DFT (PBEsol) gives the band of the C-H stretch of CH bonded to two C and Hf (5 modes per cell) at the reacting site after the step O-Hf(C5H5)(NMe2)(OH)* + H2O → O-Hf(C5H5)(OH)2* + HNMe2 (earlier: HfCp(NMe2)3 binds at O-H and loses NMe2 as HNMe2, then H2O replaces the grafted group's NMe2 with OH, releasing HNMe2) on α-cristobalite SiO2(101) with 4.9 single silanols per nm² (1.6 nm² cell) (remark: such values missed their lab check in r2SCAN+rVV10; the product may have lower forms) an intensity-weighted mean harmonic frequency of 3147 cm⁻¹.